Compound; Space group; Theory; Span between the two doping limits [eV]
Cd2SeO5; C2/c; derived from HSE06, and from the study of doping limits (r2SCAN, against HSE06's band edges); 1.19
CuGa2AsS2; I-4m2; derived from HSE06, and from the study of doping limits (r2SCAN, against HSE06's band edges); 1.24
BeCdSn2P4; I-42m; derived from HSE06, and from the study of doping limits (r2SCAN, against HSE06's band edges); 1.31
CuHg2AlTe4; I-42m; derived from HSE06, and from the study of doping limits (r2SCAN, against HSE06's band edges); 0.56
BaPt4As6; C2/c; derived from HSE06, and from the study of doping limits (r2SCAN, against HSE06's band edges); 2.25
digallium pentatelluride; I4/m; derived from HSE06, and from the study of doping limits (r2SCAN+rVV10, against HSE06's band edges); 1.11
Hg2CdSe3; Cc; derived from HSE06, and from the study of doping limits (r2SCAN+rVV10, against HSE06's band edges); 1.25
V2O5; Pnma; derived from HSE06, and from the study of doping limits (r2SCAN+rVV10, against HSE06's band edges); 1.88
Cu2Al2TeSe3; C2; derived from HSE06, and from the study of doping limits (r2SCAN, against HSE06's band edges); 1.04
ZnIn2SnP4; I-42m; derived from HSE06, and from the study of doping limits (r2SCAN+rVV10, against HSE06's band edges); 0.89
Ag2CuPS4; I-4; derived from HSE06, and from the study of doping limits (r2SCAN, against HSE06's band edges); 1.52
Al2SiTe; I-42d; derived from HSE06+D3, and from the study of doping limits (r2SCAN, against HSE06's band edges); 0.97
CuAl2AsSe2; I-4m2; derived from HSE06, and from the study of doping limits (r2SCAN, against HSE06's band edges); 0.94
In2AlN3; Cmc2_1; derived from HSE06, and from the study of doping limits (r2SCAN, against HSE06's band edges); 3.56
Cd2ZnO3; Imm2; derived from HSE06, and from the study of doping limits (r2SCAN, against HSE06's band edges); 3.31
zinc telluride; -; derived from HSE06, and from the study of doping limits (r2SCAN, against HSE06's band edges); 2.35
MgZn4O5; Cmc2_1; derived from HSE06, and from the study of doping limits (r2SCAN, against HSE06's band edges); 4.33
Al2GeTe; I-42d; derived from HSE06+D3, and from the study of doping limits (r2SCAN, against HSE06's band edges); 1.07
montroydite (HgO); Pnma; derived from HSE06, and from the study of doping limits (r2SCAN+rVV10, against HSE06's band edges); 2.46
Sr2Zn3O5; Immm; derived from HSE06, and from the study of doping limits (r2SCAN, against HSE06's band edges); 2.00
Cd4BeTe5; I-4; derived from HSE06, and from the study of doping limits (r2SCAN+rVV10, against HSE06's band edges); 2.20
Li2SnSe3; Cc; derived from HSE06, and from the study of doping limits (r2SCAN+rVV10, against HSE06's band edges); 1.75
MgZn2Te3; Cc; derived from HSE06, and from the study of doping limits (r2SCAN, against HSE06's band edges); 2.37
scheelite-type barium tungsten oxide; I4_1/a; derived from HSE06, and from the study of doping limits (r2SCAN, against HSE06's band edges); 4.10